Computed values

Task: estimate the r2SCAN result for Bi substituting for As (site 2 of 2) in Ga7P3As4 in R3 (1 in 8).
Answer: substitution energy 1.40 eV

Q: What does r2SCAN give for Pd replacing Ni (PdNi) in tetragonal CoPtNiAl3 in P4/mmm (site fraction 1/8)?
A: The unit cell dimension a is 2.844 Å, the lattice parameter c is 18.66 Å, the average distance from the dopant site to its 8 nearest neighbors is 2.562 Å and the ΔV_atom/V_atom is 0.897 %.